First-principles data

crystal & symmetry & system & experimental value & functional & result \\
\hline
iron molybdenum oxide FeMoO3 & R32, #155 & - & - & r2SCAN+U with independent particles and r2SCAN+U's gap & spread of the onset of absorption between polarisations 0.01 eV; electronic permittivity by independent particles 6.70; absorption coefficient at 589 nm 9.91 per μm; limiting solar efficiency of a film 30 nm thick 11.9 % \\
monoclinic Ca$_2$FeOsO$_6$ & #4 & gap: own, wavelength: 589, thickness: 50 & - & r2SCAN+U with independent particles and r2SCAN+U's gap & spread of the onset of absorption between polarisations 0.05 eV; absorption coefficient at 589 nm 25.95 per μm; limiting solar efficiency of a film 50 nm thick 19.3 %; electronic permittivity by independent particles 7.16 \\
rhombohedral CuScO$_3$ & #161 & - & - & r2SCAN+U with independent particles and r2SCAN+U's gap & spread of the onset of absorption between polarisations 0.00 eV; electronic permittivity by independent particles 10.41; absorption coefficient at 589 nm 38.31 per μm; limiting solar efficiency of a film 30 nm thick 24.2 % \\
monoclinic LaMgZnNbN$_4$ & #9 & - & - & r2SCAN with independent particles and HSE06's gap & spread of the onset of absorption between polarisations 0.11 eV; electronic permittivity by independent particles 6.33; limiting solar efficiency of a film 500 nm thick 2.1 %; absorption coefficient at 589 nm 0.00 per μm \\
Ca7(CN2)3F8 & C2/m & gap: own, wavelength: 589, thickness: 500 & - & r2SCAN with independent particles and r2SCANh's gap & spread of the onset of absorption between polarisations 0.21 eV; absorption coefficient at 589 nm 0.00 per μm; limiting solar efficiency of a film 500 nm thick 0.0 %; electronic permittivity by independent particles 2.78; Abbe number 39.6 \\
MgBeTi2V2O8 & P21 & - & - & r2SCAN+U with independent particles and r2SCAN+U's gap & spread of the onset of absorption between polarisations 0.14 eV; electronic permittivity by independent particles 6.95; absorption coefficient at 589 nm 3.57 per μm; limiting solar efficiency of a film 30 nm thick 7.1 % \\
pyrite-type SiO2 & Pa-3 & gap: own, wavelength: 193, thickness: 500 & SiO2 (amorphous): electronic permittivity 2.13 (293 K, square of refractive index) & r2SCAN with independent particles and r2SCAN0's gap & spread of the onset of absorption between polarisations 0.00 eV; absorption coefficient at 193 nm 0.00 per μm; limiting solar efficiency of a film 500 nm thick 0.0 %; electronic permittivity by independent particles 3.28; Abbe number 116.4 \\
hexagonal WS$_2$ & #190 & - & WS2 (3R, R3m): electronic permittivity 19 (in the basal plane, 298 K, derived from reflectance at 0.83 um) & r2SCAN with independent particles and HSE06's gap & spread of the onset of absorption between polarisations 0.62 eV; electronic permittivity by independent particles 10.70; limiting solar efficiency of a film 500 nm thick 6.8 %; absorption coefficient at 589 nm 0.00 per μm \\
rhombohedral TiVO$_3$ & #148 & - & - & r2SCAN+U with independent particles and r2SCAN+U's gap & spread of the onset of absorption between polarisations 0.00 eV; electronic permittivity by independent particles 9.43; absorption coefficient at 589 nm 33.01 per μm; limiting solar efficiency of a film 30 nm thick 17.7 % \\
W5Te2Se2S6 & P-6 & - & - & r2SCAN with independent particles and HSE06's gap & spread of the onset of absorption between polarisations 1.14 eV; electronic permittivity by independent particles 12.51; limiting solar efficiency of a film 500 nm thick 27.2 %; absorption coefficient at 589 nm 3.25 per μm \\
InMoTe2Br & Pca21 & - & - & r2SCAN+rVV10 with independent particles and HSE06's gap & spread of the onset of absorption between polarisations 0.42 eV; electronic permittivity by independent particles 11.01; limiting solar efficiency of a film 500 nm thick 31.4 %; absorption coefficient at 589 nm 18.27 per μm \\
AgUS3 & R-3 & - & - & r2SCAN with independent particles and HSE06's gap & spread of the onset of absorption between polarisations 0.00 eV; electronic permittivity by independent particles 8.15; limiting solar efficiency of a film 30 nm thick 12.5 %; absorption coefficient at 589 nm 3.24 per μm \\
FeGaRh2O6 & R3 & - & - & r2SCAN+U with independent particles and r2SCAN+U's gap & spread of the onset of absorption between polarisations 0.00 eV; electronic permittivity by independent particles 8.84; absorption coefficient at 589 nm 17.32 per μm; limiting solar efficiency of a film 50 nm thick 22.5 % \\
BiCrO3 & C2/c & gap: HSE06, wavelength: 193, thickness: 500 & - & r2SCAN+U with independent particles and HSE06's gap & spread of the onset of absorption between polarisations 0.17 eV; absorption coefficient at 193 nm 105.75 per μm; limiting solar efficiency of a film 500 nm thick 1.3 %; electronic permittivity by independent particles 6.05; Abbe number 18.8 \\
LiMg11HgAu5Al6O24 & P-1 & - & - & r2SCAN with independent particles and HSE06's gap & spread of the onset of absorption between polarisations 2.06 eV; electronic permittivity by independent particles 4.97; limiting solar efficiency of a film 500 nm thick 11.9 % \\
orthorhombic YNbO$_3$ & #29 & - & - & r2SCAN with independent particles and HSE06's gap & spread of the onset of absorption between polarisations 1.71 eV; electronic permittivity by independent particles 6.52; limiting solar efficiency of a film 500 nm thick 17.2 %; absorption coefficient at 589 nm 0.00 per μm \\